Formula; Space group; Method; Remark; Mixing enthalpy with respect to Pmma NbRh and Pmma NbCo [meV atom⁻¹]
Nb4CoRh3; #42; DFT-PBEsol; doubtful: the cell and its end members may not have kept one structure; 24.79